{"formula": "Cu₂HgGeSe₂Te₂", "sg": "No. 38", "case": "+2.4% strain applied along the [100] axis", "xc": "PET-OMAD-S+D3(BJ) (machine-learned potential)", "volume [Å3/atom]": 24.6}